Calculated properties

formula  space group  case  functional  nearest-neighbor distance of C in bulk, q = 0 [angstrom]  net charge on the carbon atom from Löwdin population analysis, for the bulk defect with total charge 0 [e]  defect-induced volume change upon relaxation in the bulk, charge 0 [Å3]
Ge  Fd-3m, no. 227  C interstitial at the 30° Shockley partial dislocation, Burgers vector 1/6⟨112⟩, line along ⟨110⟩, glide plane (111), core structure: glide set, with its core atoms paired along the line, one defect per 16.1 Å of line  DFT (r2SCAN)  1.83  -0.85  12.7